Calculated properties

When an O atom (neighbours Ga at 1.89 Å (which has 4 O), In at 2.22 Å (5 O), In at 2.22 Å (6 O), In at 2.27 Å (5 O); 2.71 Å from the defect) at an O vacancy (charge +1; the missing O was bonded to 2 In and 2 Zn; nearest metals Zn at 1.8 Å, In at 2.0 Å, Zn at 2.1 Å, In at 2.4 Å and Ga at 3.4 Å) in amorphous InGaZnO4 (cooled at 270 K/ps) is calculated with DFT (r2SCAN) (remark: not checked against measurements; a learned potential made the glass; it may ionize in a larger cell; this form is never the stable one in HSE06), the ¹⁷O Fermi contact term is -61.2 MHz, the ¹⁷O hyperfine tensor eigenvalue closest to zero is -53.9 MHz, the principal value of A(¹⁷O) with the second-largest magnitude is -54.2 MHz and the largest-magnitude principal value of the ¹⁷O hyperfine tensor is -75.4 MHz.
When an O atom (bonded to 3 In; 3.34 Å from the defect) at an O vacancy (charge 0; the missing O was bonded to 2 In and 1 Ga; nearest metals In at 1.7 Å, In at 1.9 Å, Ga at 2.3 Å, In at 3.3 Å and In at 3.7 Å) in amorphous In-Ga-Zn oxide (In:Ga:Zn = 3:1:2) is calculated with HSE06 on r2SCAN geometries (remark: such values missed their lab check; a learned potential made the glass; it may ionize in a larger cell), the ¹⁷O C_Q is 4.23 MHz.
We ran optB88-vdW//r2SCAN+rVV10 on the reaction [C4H3N]H* + HfCp(NMe2)3 → [C4H3N]Hf(C5H5)(NMe2)2* + HNMe2 (HfCp(NMe2)3 = (cyclopentadienyl)tris(dimethylamido)hafnium) at a full inhibitor layer of pyrrole (bound by pyrrole → C4H4N* + ½ H2; 4.7 per nm²), less one molecule per cell, on bare W(110) (1.48 nm² cell) (remark: not checked against measurements; from a constrained structure, not a true saddle) and found that its E$_{TS}$ − E(separated reactants) is -0.50 eV and its activation barrier relative to the adsorbed state is 0.82 eV.
When the ligand transfer F* + SiHCl(CH3)2 → Cl* + SiHF(CH3)2, which hands Cl to a top Si atom (originally bonded to 3 O and 1 F) on non-crystalline SiO$_2$ with 4.1 F atoms per square nanometre (simulation cell with a 1.45 nm² cross-section parallel to the surface) is calculated with HSE06-D3(BJ)//r2SCAN+rVV10 (remark: r2SCAN+rVV10 missed its lab check on barriers; one patch of a glass that a learned potential made), the E$_a$ from the adsorbed state is 1.88 eV, the transition-state energy vs. reactants at infinite separation is 1.32 eV, the reverse reaction barrier with the products still adsorbed is 1.49 eV and the maximum energy climb along the path through desorption, from any state to a later one is 1.88 eV.
We ran RPBE//rev-vdW-DF2 on the reaction ring-C6* → chain-C6* on Al/Co-terminated CoAl(110) (chain-C6: a chain of bare carbon atoms, ring-C6: a ring of bare carbon atoms) (remark: not checked against measurements) and found that its ΔE$_{rxn}$ (species adsorbed separately) is -1.95 eV.
When an In atom (neighbours O at 2.10, 2.14, 2.19, 2.23, 2.28 and 2.41 Å; H at 2.05 Å; nearest metal Ga at 3.13 Å; 2.05 Å from the defect) at an O vacancy holding two H (charge +1; as two H on metals; the missing O was bonded to 1 In and 2 Ga; nearest metals Ga at 1.8 Å, In at 2.4 Å, In at 3.1 Å, Ga at 3.3 Å and Ga at 3.4 Å) in amorphous In-Ga-O with In:Ga = 1:2 is calculated with LAK on r2SCAN geometries (remark: a learned potential made the glass; the isotropic part lacks core polarization; this form is never the stable one in HSE06), the isotropic hyperfine interaction with the indium-115 nucleus is -106 MHz, the principal value of A(¹¹⁵In) with the smallest magnitude is -82.0 MHz, the A$_{mid}$(¹¹⁵In) (hyperfine principal value of intermediate magnitude) is -112 MHz and the principal ¹¹⁵In hyperfine coupling constant of greatest magnitude is -123 MHz.
We ran a mean-field microkinetic model on r2SCAN+rVV10//rev-vdW-DF2 (worse than guessing on published processes) on thermal ALD of Mo$_3$Si on Si-terminated Mo$_3$Si(110) using MoOCl$_4$ and then SiH$_2$I$_2$ (doses: 10 Pa for 2 s then 100 Pa for 10 s, with 5 s purges) (remark: this model missed its lab check; some by-products' volatility is assumed; saturation is unsure, as dense layers rebuild the surface; no growth of Mo3Si, with solid SiO2 favoured; that may be false, as this functional puts deposition too far uphill) and found that its net number of Mo atoms deposited per unit area per cycle at 100 °C is 0.00 atoms/nm², its net number of Si atoms deposited per unit area per cycle at 100 °C is 0.00 atoms/nm², its net number of Mo atoms deposited per unit area per cycle at 200 °C is 0.00 atoms/nm² and its net number of Si atoms deposited per unit area per cycle at 200 °C is 0.00 atoms/nm².
We ran HSE06 on r2SCAN geometries on an O atom (bonded to 4 In at 2.17 to 2.59 Å) in In-Ga-Zn oxide (amorphous, 10:1:1 metal atomic ratio) (pristine, quenched model 2) (remark: such values missed their lab check; a learned potential made the glass) and found that its ¹⁷O C_Q is 2.86 MHz.
We ran r2SCAN+rVV10 on a slab model of the orthorhombic Pca21 Hf$_{0.5}$Zr$_{0.5}$O$_2$ (111) surface (free-standing, 5 cation layers) (c as the polar axis, Hf layers alternating with Zr layers, 45 Å² surface cell with 3 H$_2$O added to each side and 1 H⁺ removed from the positive side and placed on the negative side) (remark: not checked against measurements) and found that its average cation–OH bond length for 2-fold coordinated OH on the positive polar surface is 2.16 Å, its avg. Bader partial charge of OH (bound to 2 cations, positive polar surface) is -0.70 e, its mean bond length ⟨d⟩ between H$_2$O and its 1 cation neighbour on the face with positive bound charge is 2.29 Å and its avg. Bader partial charge of H$_2$O (bound to 1 cation, positive polar surface) is -0.01 e.
We ran DD-PBE0 on r2SCAN geometries on an extra Cu atom in porous organosilicate glass (SiCOH) with two methyl groups to three Si (q = 0, ensemble mean over amorphous models, lowest-energy site in each) (remark: not checked against measurements; the glass is a bond-switching model) and found that its solution energy relative to a free Cu atom is 0.12 eV.
When one Pt atom on free-standing monolayer 1T-PtSe2 with one Pt vacancy (adsorbed from below) is calculated with r2SCAN+rVV10, the Q$_B$(Pt) is -0.09 e, the site-projected moment of Pt (Hirshfeld scheme) is 0.00 μB, the total magnetisation is 0 μB, the minimum Pt–Se distance is 2.38 Å and the minimum Pt-Pt distance is 2.56 Å.
When N_O in amorphous In-Ga-Zn-O (In:Ga:Zn = 3:1:1) (on a threefold-coordinated O site with Zn (1.91, 1.94 Å) and In (2.10 Å) neighbors in the pristine host) is calculated with DD-PBE0 (remark: a learned potential made the glass; not checked against measurements, and a related check on crystals missed; one site in one model; may include the glass's own relaxation; includes a lasting rearrangement of the glass), the E$_{CBM}$ - E(+/−) is 0.89 eV and the E(+/−) - E$_{VBM}$ is 2.11 eV.
When an O atom (bonded to 1 In and 3 Zn; 3.11 Å from the defect) at an O vacancy holding one H (charge -1; as H on metal; the missing O was bonded to 1 In and 3 Zn; nearest metals Zn at 1.8 Å, Zn at 2.1 Å, In at 2.2 Å, Zn at 2.4 Å and Zn at 3.3 Å) in amorphous In-Zn oxide (In:Zn = 1:1) is calculated with DFT (r2SCAN) (remark: such values missed their lab check; a learned potential made the glass; it may ionize in a larger cell; metals trap two of the electrons, and in HSE06 such forms are almost never as stable as charge +1), the ¹⁷O C_Q is -1.37 MHz and the electric field gradient asymmetry parameter is 0.52.
When an O atom (bonded to 3 In; 3.92 Å from the defect) at interstitial H (charge -1; as H on metal; nearest metals In at 1.9 Å, In at 1.9 Å, In at 2.6 Å, In at 2.6 Å and In at 3.8 Å) in In$_2$O$_3$ with an amorphous structure is calculated with DFT (r2SCAN) (remark: such values missed their lab check; a learned potential made the glass; usually not the lowest form at this charge), the ¹⁷O C_Q is 5.32 MHz and the electric field gradient asymmetry parameter is 0.31.
When gaseous SiEt2Cl2 (name: dichlorodiethylsilane) is calculated with ωB97M-V//ωB97X-D3(BJ) (remark: the ion is at best metastable), the Si 3p weight in the excess-electron MO of the relaxed anion is 41 %, the Cl 3p weight in the excess-electron MO of the relaxed anion is 26 %, the Si 3s weight in the excess-electron MO of the relaxed anion is 20 %, the excess-electron MO fraction outside the free atoms' occupied AO shells (optimized anion) is 4 % and the RMS radius of the excess-electron orbital in the relaxed anion is 2.1 Å.
We ran scalar-relativistic PBE0 on an isolated system of one neutral helium atom and one neutral lead atom (lowest-lying state found, measured from the free-atom dissociation limit) (remark: not checked against measurements; lacks spin-orbit coupling, which matters here) and found that its interatomic potential at 2 Å is 0.473 eV, its interatomic potential at 2.2 Å is 0.192 eV, its interatomic potential at 2.4 Å is 0.067 eV and its interatomic potential at 2.6 Å is 0.014 eV.
We ran r2SCAN+rVV10//rev-vdW-DF2 on solid Mg(C13H25N2)2 (C13H25N2 has SMILES CC(=CC(C)=NC(C)(C)C)[N-]C(C)(C)C) (molecular crystal, space group P21/c, Z = 4 in the primitive cell) (remark: the same calculation in rev-vdW-DF2 missed its lab check on differences between like compounds) and found that its ΔE$_{sub}$ (static, no vibrations) is 154.3 kJ mol⁻¹ and its estimated sublimation enthalpy ΔH$_{sub}$ at 298 K (static ΔE$_{sub}$ − 2RT) is 149.3 kJ mol⁻¹.
When the SiHCl$_3$–MoSi$_2$(110) adsorption system (tetragonal substrate, molybdenum/silicon surface termination) is calculated with RPBE//rev-vdW-DF2 (remark: the same calculation in rev-vdW-DF2 missed its lab check), the E$_{ads}$ (negative if bound) is -0.67 eV and the formation energy E$_f$ with respect to gaseous HCl, SiH$_4$ and H$_2$ is -2.81 eV.
When an ordered monolayer of the carboxylic acid C11H5F17O2 (R-COOH → RCOO* + H*, R = 1H,1H,2H,2H-perfluorodecyl, H* on a surface anion) on clean anatase TiO$_2$(101) surface (areal density 2.07 nm⁻², 2-molecule supercell) is calculated with optB88-vdW on rev-vdW-DF2 geometries (remark: not checked against measurements), the ΔE$_{rxn}$ per molecule (vs uncoated surface + gas, negative if favourable) is -2.57 eV.
When the reaction BCl3 → BCl2* + Cl* (dissociative adsorption) on clean (111) surface of Cu (cell cross-section 0.88 nm² parallel to the surface) is calculated with transition-state theory on rev-vdW-DF2//r2SCAN+rVV10 (remark: r2SCAN+rVV10 missed its lab check on barriers), the log10(rate/s⁻¹) per free site from the gas at 1 Torr, 100 °C is 3.7, the log10(rate/s⁻¹) per free site from the gas at 1 Torr, 200 °C is 3.4, the log10(rate/s⁻¹) per free site from the gas at 1 Torr, 300 °C is 3.2, the log10(rate/s⁻¹) per free site from the gas at 1 Torr, 400 °C is 3.1, the log₁₀ of the first-order rate constant for reaction from the adsorbed state, in s⁻¹, at 100 °C is 10.7 and the log₁₀ of the first-order rate constant for reaction from the adsorbed state, in s⁻¹, at 200 °C is 11.2.
We ran LAK + Landauer transport on the (0001) twin boundary in WC-type WC (remark: the same calculation in r2SCAN missed its lab check on pure metals' clean boundaries; sensitive to the cell, as the crystal has few channels) and found that its ASR (area-specific resistance) is 12.7 fΩ m², its mean electron reflectance is 70.7 % and its Landauer G/A is 0.05584 ×10¹⁵ S/m².
When a C atom (bonded to 3 H and C; one of 2 alike) of intact adsorbed HNEt2 on OH-terminated amorphous Al$_2$O$_3$ (7.2 OH nm⁻²) (coverage 0.90 × 10¹⁴ cm⁻²) is calculated with HSE06 ΔSCF on r2SCAN+rVV10 geometries (remark: not checked against measurements; one small patch, and a learned potential made the glass; the surface is metastable, as it has a lower form), the core-level C 1s binding-energy shift (relative to C bonded to 3 H and C in gaseous HNEt2) is -0.14 eV.
When the gas-phase ligand exchange Al(CH3)2Cl + AlCl3 → Al(CH3)Cl2 + Al(CH3)Cl2 is calculated with collision theory for hard spheres 5 Å across (remark: not checked against measurements; no saddle was found, and the real rate may be far lower), the common logarithm of an upper bound on the second-order rate coefficient in cm³ molecule⁻¹ s⁻¹ at 100 °C in the infinite-pressure limit is -9.5, the common logarithm of an upper bound on the second-order rate coefficient in cm³ molecule⁻¹ s⁻¹ at 200 °C in the infinite-pressure limit is -9.5, the common logarithm of an upper bound on the second-order rate coefficient in cm³ molecule⁻¹ s⁻¹ at 300 °C in the infinite-pressure limit is -9.4 and the common logarithm of an upper bound on the second-order rate coefficient in cm³ molecule⁻¹ s⁻¹ at 400 °C in the infinite-pressure limit is -9.4.
When NH$_3$ adsorbate on NbSi$_2$(10$\bar{1}$2), Si-terminated is calculated with rev-vdW-DF2, the closest N(ads)–Nb(surf) contact is 2.40 Å and the largest N-H bond length inside the adsorbate is 1.03 Å.
We ran scalar-relativistic PBE0 on an isolated system of one neutral oxygen atom and one neutral gallium atom (lowest state identified, atoms colliding head-on, vs. initial relative kinetic energy) (remark: not checked against measurements) and found that its classical turning point at 1000 eV is 0.3937 Å and its classical turning point at 3000 eV is 0.2505 Å.
We ran r2SCAN+rVV10 on the band of the antisymmetric deformation of SiH3 bonded to Si (4 modes per cell) at the reacting site after the step Si2H6(g) → SiH3* + SiH3* (at the two atoms of one dimer (bare Si and bare Si)) on H/Si(001)-(2×1) (fully covered apart from the reacting sites) (cell covering 2.4 square nanometres) (remark: the product may have lower forms) and found that its lowest harmonic normal-mode frequency within the band is 933 cm^-1 and its harmonic vibrational frequency of the band's highest mode is 939 cm^-1.
We ran hybrid DFT (HSE06) on an O atom (bonded to 1 C at 1.13 Å; bonded to the added C; 1.8 Å into the amorphous SiO2 from the interface) at interstitial C (charge +2; 0.7 Å into the amorphous SiO2 from the interface) in a stack of 4H-SiC(11$\bar{2}$0) with an overlayer of SiO$_2$ (remark: one small model of the interface; atoms move off their sites) and found that its IAO partial charge on O in the ground state is -0.15 e.
We ran ωB97X-D3(BJ) on gaseous FeCl(CO)2⁺ (quintet, cation of: dicarbonylchloroiron) and found that its Hirshfeld partial charge on iron is 0.54 e, its Hirshfeld partial charge on chlorine is -0.11 e, its Hirshfeld fragment charge of each CO ligand is 0.28 e, its Hirshfeld spin population on the Fe atom is 3.58, its Hirshfeld spin population on the Cl atom is 0.30 and its Hirshfeld spin population per carbonyl ligand is 0.06.
We ran PBEsol on r2SCAN geometries on migration of the ruthenium interstitial in Ti$_3$SiC$_2$ [P6$_3$/mmc, #194] (remark: not checked against measurements) and found that its migration barrier within the (001) plane is 0.94 eV, its upper-bound activation energy for migration in three dimensions is 8.29 eV and its E$_{sol}$ of Ru at the highest saddle point (μ_Ru = E$_{bulk}$) is 1.79 eV.
When interstitial Ni in monoclinic HfO2 [P21/c] (charge +1, spin 1/2, about Ci symmetry, nucleus: O with 1 Ni at 1.99 Å and 3 Hf at 2.11 to 2.16 Å, 1.99 Å from the atom with the most spin, mean of 2 alike) is calculated with r2SCAN on HSE06 geometries, the eQV_zz/h at the ¹⁷O nucleus is 2.09 MHz and the Voronoi atomic spin population ρ is 0.044 electrons.
We ran hybrid DFT (HSE06) on a hydrogen–vacancy defect pair (H$_{\mathrm{i}}$–Va$_{\mathrm{Ga}}$) in beta-Ga$_2$O$_3$ [C2/m, #12] (S = 1/2 center of charge -1 and roughly Cs symmetry, on the Ga site coordinated by 4 O at 1.84 Å on average) and found that its total spin-up minus spin-down population of the Ga atoms is -0.02 electrons, its total spin-up minus spin-down population of the H atoms is 0.00 electrons and its total spin-up minus spin-down population of the O atoms is 1.02 electrons.
We ran RPBE//r2SCAN+rVV10 on the reaction Hf* + F* + HI(g) → HfI* + HF(g) at a top Hf atom (originally bonded to 6 F) on HfF4(100) (1.52 nm² cell) (remark: not checked against measurements) and found that its energy of reaction for ligand uptake is 0.59 eV.